{"compound": "gaseous RhH(CO)4", "system": "10 Pa in 100 Pa of N2", "method": "unimolecular rate theory on r2SCAN-D4//PBE0-D3(BJ)", "remark": "the same calculation in ωB97M-V missed its lab check on main-group rates", "log10 of an upper bound on the total one-step unimolecular decomposition rate in s⁻¹ (100 °C)": 2.5, "log10 of an upper bound on the total one-step unimolecular decomposition rate in s⁻¹ (200 °C)": 4.4, "log10 of an upper bound on the total one-step unimolecular decomposition rate in s⁻¹ (300 °C)": 5.5, "log10 of an upper bound on the total one-step unimolecular decomposition rate in s⁻¹ (400 °C)": 6.0}
{"compound": "gaseous Hf(N(CH3)2)3Cp", "system": "10 Pa partial pressure, N2 buffer gas at 100 Pa", "method": "unimolecular rate theory on r2SCAN-D4//PBE0-D3(BJ)", "remark": "the same calculation in ωB97M-V missed its lab check on main-group rates", "log10 of an upper bound on the total one-step unimolecular decomposition rate in s⁻¹ (100 °C)": -11.9, "log10 of an upper bound on the total one-step unimolecular decomposition rate in s⁻¹ (200 °C)": -5.4, "log10 of an upper bound on the total one-step unimolecular decomposition rate in s⁻¹ (300 °C)": -1.2, "log10 of an upper bound on the total one-step unimolecular decomposition rate in s⁻¹ (400 °C)": 1.8, "temperature at which an upper bound on the total one-step unimolecular decomposition rate reaches 0.01 s⁻¹ [°C]": 280}